First-principles data

compound, case, functional, remark, result
antipolar orthorhombic Pbca Hf0.5Zr0.5O2 with a magnesium cation fraction of 6.25% and a compensating oxygen-vacancy concentration of 3.12% of O sites, "clamped to the polar phase's (001) plane at +2% biaxial strain, in its own lowest orientation, one quasi-random Hf15Zr15Mg2O62 cell", HSE06 on r²SCAN+rVV10 geometries, not checked against measurements, computed bandgap (counting any defect levels) 5.15 eV
GeSe glass, "reaction Ge-Ge + H2O → Ge-OH + H-Ge of one molecule with one Ge-Ge bond, at one 2.56 Å bond picked as typical, with the attacked Ge bonded to 1 Se and 2 Ge, and the leaving Ge to 1 Se and 3 Ge at angles of 98°, 128° and 132° to the bond", r²SCAN+rVV10, a learned potential made the glass; other bonds change too; includes a lasting rearrangement of the glass, ZPE(pre-reaction complex) − ZPE(free molecule) − ZPE(empty glass) 0.06 eV